Simulation summary

Formula, Space group, Theory, Permittivity at 633 nm (ε1), Permittivity at 633 nm (ε2)
cubic Sc4PdIn12, "Im-3m, No. 229", DFT-r2SCAN, -6.7, 28
tetragonal Ni9Cu2Ga, "P4/mmm, No. 123", DFT-r2SCAN, -10, 18
tetragonal Y2Ni2Ir2P3, "I-4m2, No. 119", DFT-r2SCAN, 4.7, 19
tetragonal SrMgZnSn2, "P4/nmm, No. 129", DFT-r2SCAN, 12, 19
monoclinic Cu3SiSeS3, "Cm, No. 8", DFT-r2SCAN, 4.1, 0.51
LiBa2Ag3Sb4, P-4m2, r2SCAN+rVV10, 8.8, 6.8
tetragonal NiPdZn6, "P4/mmm, No. 123", DFT-r2SCAN, -2.4, 11
hexagonal Nb3PSe3, "P63/m, No. 176", DFT-r2SCAN, 2.6, 11
cubic NaLi4Cu3F12, "Im-3, No. 204", DFT-r2SCAN, 3.2, 0.04
tetragonal Sr2IrAu3Ga4, "P-4m2, No. 115", DFT-r2SCAN, -12, 15
YCo2GeB, I4mm, DFT-r2SCAN, 0.98, 15
tetragonal YRuIrGa2, "I-4m2, No. 119", DFT-r2SCAN, 1.2, 18